Calculated properties

crystal & case & method & remark & energy relative to the polar Pca21 film [meV per formula unit] \\
\hline
antipolar orthorhombic (Pbca) ZrO2 & clamped to the polar phase's (011) plane at +2% biaxial strain, in its own lowest orientation & r2SCAN & not checked against measurements & 5.2 \\
Y-doped tetragonal (P42/nmc) HfO$_2$ with Y on 6.25% of cation sites and compensating vacancies on 1.56% of O sites & film constrained in plane to the (111) net of the polar phase, biaxially strained by +1%, own lowest-energy orientation, alloy modeled by one Hf$_{30}$Y$_2$O$_{63}$ SQS & r2SCAN & the same calculation in r2SCAN+rVV10 missed its lab check; the tetragonal cell is distorted, and is tetragonal only on average & 34.1 \\
tetragonal (P42/nmc) HfO$_2$ doped with 12.5 at.% Ce (cation basis) & film constrained in plane to the (001) net of the polar phase, biaxially strained by -2%, own lowest-energy orientation, alloy modeled by one Hf$_{28}$Ce$_4$O$_{64}$ SQS & r2SCAN & the same calculation in r2SCAN+rVV10 missed its lab check; the tetragonal cell is distorted, and is tetragonal only on average & 37.1 \\